At the r2SCAN level, the Mg₃ZnAl₃Ge₂ (101̄0) surface (P6̄2m, #189) (thickness t = 5.8 Å) shows a density of states within about 0.2 eV of the Fermi level of 0.514 states/eV per atom. According to OFR2, the point defect Si_As (next to 6 Nb) in TaNbCAs (P6̄m2, #187) (1/8 substitution) (remark: doubtful: it includes the strain energy of another functional's geometry) has a substitution energy of 0.53 eV. At the GW (G0W0 from r²SCAN) level, Al₈As₃PSb₄ (C2, #5) shows a calculated band gap of 1.82 eV. According to PET-OMAD-S (machine-learned potential), Ti₁₀PdPt (C2/m, #12) has a shear modulus (Hill average) of 23.35 GPa, a Young's modulus (Hill average) of 65.69 GPa, a highest zone-centre vibration of the computed cell of 271.2 cm⁻¹, a Poisson's ratio (Hill average) of 0.407, a longitudinal speed of sound in a polycrystal of 4.684 km/s and a transverse speed of sound in a polycrystal of 1.856 km/s. At the HSE06 level, Yb3Co (Pnma) shows a calculated band gap of 0.00 eV. According to HSEsol, Hg substituting for Ga in BaRh2GaAs (I4mm) (1 in 5) has a density of states within about 0.4 eV of the Fermi level of 0.227 states/eV per atom. At the LDA level, the point defect V_Zn⁰ (site 1 of 7) in HgZn₇S₇Te (Pm, #6) (32-atom supercell) (remark: doubtful) shows a net spin moment of the cell of 0.000 μB. At the MVS level, a sheet of Mg₂Ga₂S₂Se₃ shows an electron affinity of 3.29 eV. According to LDA, the Zn₂SnO₄ (110) surface (Cmmm, #65) (thickness t = 14.4 Å) has an electron affinity of 5.72 eV. When Zn2SnO4 (Fd-3m) is measured, the electron affinity is 4.1 eV. According to PET-OMat-S (machine-learned potential), the (010) surface of In3AsS3 (Cm) (6.1 Å film) has a surface energy of 0.37 J/m². At the r²SCAN+D3(BJ) level, a neutral Se-on-Bi antisite (6-fold site) in Bi4Se2S (R-3m) (28-atom cell) shows a mean outward shift of the defect site's first shell of neighbours of 0.134 Å and a largest shift of a host atom of 0.150 Å. At the WC level, the TiNiP (001) surface (Pnma, #62) (thickness t = 6.9 Å) (remark: doubtful: it includes the strain energy of another functional's geometry) shows a surface energy of 2.62 J/m². According to LDA, Na₂ZrCl₆ (R3̄, #148) (remark: doubtful) has an electron effective mass of 2.96 electron masses. At the r²SCAN+rVV10 level, MnVSn2Se8 (P-1) (remark: not the ground state) shows a bulk modulus of 37 GPa. According to r²SCAN+D3(BJ), a sheet of MoTe₂ (P2₁/m, #11) (1 monolayer) has a calculated band gap of 0.00 eV. Experiment gives MoTe2 (1T', P21/m) an optical gap of 0.06 eV (monolayer, mechanically exfoliated, approximate, FTIR absorption). According to PBEsol, Cs₂ZnSbH (P2₁/m, #11) has a bulk modulus of 15 GPa. At the PBEsol level, the SrInN (100) surface (P4/nmm, #129) (thickness t = 9.6 Å) shows a surface energy of 0.91 J/m². At the LDA level, the CdS (010) surface (Pmmn, #59) (thickness t = 6.4 Å) shows an electron affinity of 4.56 eV. In the lab, CdS (P63mc) shows an electron affinity of 4.5 eV (approximate value). According to HISS, Ti₂FePtSb₂ (I4̄2d, #122) (remark: doubtful) has an electron effective mass of 2.04 electron masses. At the PET-MAD-S 1.6 (machine-learned potential) level, Zr₄Rh₄InGa₃ (Imm2, #44) shows a volume of 17.4 Å³ per atom. According to PBEsol, the CsTlZn₂Sb₂ (112̄0) surface (P3̄m1, #164) (thickness t = 11.3 Å) has an ionization energy of 3.55 eV. According to r2SCAN, the point defect Nᵢ⁰ in MnPt₇Ge₂Bi₂ (I4/mmm, #139) (24-atom supercell) has a largest shift of a host atom of 0.804 Å. According to PBEsol, the Rh₄CoNi₅ (100) surface (C2/m, #12) (thickness t = 12.8 Å) has a density of states within about 0.2 eV of the Fermi level of 1.661 states/eV per atom, a spin polarisation near the Fermi level of -21.43 % and a largest spin moment on one atom of 1.797 μB. According to LDA, PdCu₂Sn₂ (P6̄m2, #187) has a density of states within about 0.4 eV of the Fermi level of 0.320 states/eV per atom. At the r²SCAN+rVV10 level, the CaCO₃ (001) surface (P1̄, #2) (thickness t = 6.2 Å) (remark: doubtful) shows an electron affinity of 1.03 eV. According to r²SCAN+D3(BJ), a sheet of Te₂As₂Se (R3̄m, #166) (thickness of 2 layers) has a cleavage energy of 0.36 J/m². According to PBEsol, W3Pd13 (Amm2) has a density of states within about 0.4 eV of the Fermi level of 0.775 states/eV per atom. According to PBEsol, the point defect In_Pb in a sheet of CaPb₂O₂Cl₂ (1/10 substitution) (remark: doubtful) has an ionization energy of 5.04 eV. At the r2SCAN level, MgIn₄Ga₄ (I4/mmm, #139) (remark: doubtful: it includes the strain energy of another functional's geometry) shows a formation energy of 0.06 eV per atom. According to MACE-MPA-0 (machine-learned potential), VWGeSi₃ (Amm2, #38) has a lowest optical phonon at the zone centre (negative if imaginary) of 144.1 cm⁻¹. At the HSE06 level, the (110) surface of KAuC2 (P4/mmm) (14.9 Å film) shows a mean distance to the nearest neighbour of 1.886 Å, a distance between the film's outermost nuclei of 12.24 Å and a shortest distance between two atoms of 1.235 Å. According to PBEsol, the point defect Pt_Co (11-fold site) in CuCo₂Sn₂ (P2/c, #13) (1/12 substitution) (remark: doubtful: it relaxed to a cell whose proportions differ from the given one's by over 8%) has a substitution energy of -0.35 eV.